crystal & system & theory & remark & log10 of the relative uptake rate on Cu(111) versus HfO$_2$ at 150 °C \\
\hline
clean Cu(111) vs. amorphous HfO$_2$ with 6.7 OH/nm² & initial uptake of (cyclopentadienyl)tris(dimethylamido)hafnium after the inhibitor 2,2,6,6-tetramethyl-3,5-heptanedione (enol) (100 Pa; a full layer wherever it stays), precursor pressure at the surface 10 Pa & transition-state theory on rev-vdW-DF2//r2SCAN+rVV10 (no better than guessing on published processes) & this method missed its lab check on sticking probabilities; first steps on ideal surfaces, not a film's selectivity; one patch of a glass that a learned potential made; this approach missed its lab check on selectivity; uptake on Cu(111) is rough & 56.3 \\